* In5GaBi (P4/mmm): DFT (r2SCAN) unscreened plasma energy of free electrons 7.52 eV, least unscreened plasma energy over polarisations 6.73 eV, lowest plasmon 11.36 eV, plasmonic quality −ε1/ε2 at 633 nm 1.6, sunlight absorbed by an opaque piece 16 %, daylight through a 10 nm film 16 %